Simulation summary

a missing arsenic atom near the interface of Al0.25Ga0.75As coherently grown on GaAs(001) (z = 5.0 Å into Al0.25Ga0.75As, with z = 0 at interface 1, site surrounded by 1 Al and 3 Ga nearest neighbours) was studied in TASK (remark: one site in one model; shallow levels aren't counted; the defect moves or rebonds away from this site; includes a wider rearrangement of the stack), where its preferred charge state in the p-type limit (Fermi level at the GaAs VBM) equals 1 e and its charge state with the lowest formation energy for EF at the CBM of GaAs equals -3 e.